- InAlO3 (No. 155): DFT (LDA) conduction-band effective mass 0.27 m_0
- Ba2TiSnO6 (Pmm2): HSEsol computed energy band gap 3.57 eV
- Hf4ZrCN4 (No. 160), +2.4% uniaxial deformation along [1-100], cell otherwise fixed: DFT-PBEsol electronic DOS in a window of about ±0.2 eV centered on the Fermi energy 0.303 states/eV per atom
- AuNi2 (No. 71): EAM (force field) bulk modulus K 129 GPa
- ordered Sn0.5Ge0.5C7 (No. 115), +1% biaxial strain in (001), no Poisson relaxation: DFT-HSE06 computed minimum direct energy gap 2.846 eV
- Hf2Ti2CrN5 (No. 44): DFT-PBEsol computed energy band gap 0.00 eV
- InBNSb (No. 156), under biaxial strain of +1.5% in the (11-20) plane: DFT-r2SCAN electronic DOS g(E_F) 0.144 states/eV per atom
- CuGaTi2S6 (P4/mmm): DFT-r2SCAN (remark: doubtful: it includes the strain energy of another functional's geometry) formation energy from the elements -0.45 eV atom⁻¹